Simulation summary

A (101)-oriented surface of Al4Ge2La2Ni (No. 139) (4.1 Å thin film) was studied in DFT-PBEsol, where its surface energy equals 1.38 J/m².